Computed values

| crystal | symmetry | functional | volume [Å³/atom] |
|---|---|---|---|
| AgCdTeI | R3m | r2SCAN+rVV10 | 34.7 |